Calculated properties

## BaCdN2C2S2Cl2 (space group Pm)
DFT-PBEsol results
volume: 22.2 Å³/atom

## SnZrS4, freestanding sheet, at the lattice parameters of ZrSnSe4
DFT-PBEsol results
mean distance to the nearest neighbour: 2.563 Å
height between the outermost atoms: 2.807 Å
mean distance from the S site to its 3 nearest neighbours: 2.593 Å